Calculated properties

According to RPBE, a single Cl atom adsorbed on Ta(110) (remark: not checked against measurements) has an energy of adsorption from the free atom (negative for stable adsorption) of -4.305 eV.

According to DFT (PBEsol), an Mo self-adatom on Mo(110) (remark: the same calculation in r2SCAN+rVV10 missed its lab check on metal adatoms) has an energy of adsorption from the free atom (negative for stable adsorption) of -5.888 eV.

According to r2SCAN+rVV10, an individual Ru adatom on Ru(0001) with a 25% monolayer coverage of N (remark: this method missed its lab check on metal adatoms; functionals disagree on its spin; the slab's magnetism may be an artefact; the added element's arrangement is assumed) has an energy of adsorption from the free atom (negative for stable adsorption) of -4.662 eV.

At the DFT (PBEsol) level, a single Si atom adsorbed on W(110) (remark: not checked against measurements) shows an energy of adsorption from the free atom (negative for stable adsorption) of -6.093 eV.

According to RPBE, one adsorbed Ir atom on a (110)-oriented Cu substrate compressed by 1.5% along both in-plane directions (remark: the same calculation in r2SCAN+rVV10 missed its lab check on metal adatoms; the adatom is metastable, as it's lower once it enters or rearranges the surface) has an energy of adsorption from the free atom (negative for stable adsorption) of -4.818 eV.

At the DFT (PBEsol) level, an isolated Ir adatom on Ir(111) with 0.25 ML of Bi substituted into the surface layer (remark: the same calculation in r2SCAN+rVV10 missed its lab check on metal adatoms; the adatom is metastable, as it's lower once it enters or rearranges the surface; the added element's arrangement is assumed) shows an energy of adsorption from the free atom (negative for stable adsorption) of -6.094 eV.